Compound & Space group & Case & Theory & Vacuum work function [eV] \\
\hline
GeRh2Zn & Fm-3m & (110)-oriented surface, 4.2 Å film & DFT (PBEsol) & 4.86 \\
RuTaZr & - & (110) thin film, about 11 Å thick & GAM & 3.88 \\